{"formula": "Sn₆AsTe₃Se₂", "sg": "#12", "xc": "r2SCAN+rVV10", "band centre from the Fermi level (filled shells, As 4p) [eV]": -3.07, "electrons per atom (filled shells, Te 5s)": 1.8, "band centre from the Fermi level (filled shells, Te 5s) [eV]": -11.42, "electrons per atom (filled shells, Te 5p)": 4.3, "band centre from the Fermi level (filled shells, Te 5p) [eV]": -2.96, "electrons per atom (filled shells, Se 4p)": 4.5}
{"formula": "Sr₂CaNpO₆", "sg": "#14", "xc": "r2SCAN", "distance to the next valence band of its spin [eV]": 0.00, "distance to the valence top of the other spin [eV]": 0.73}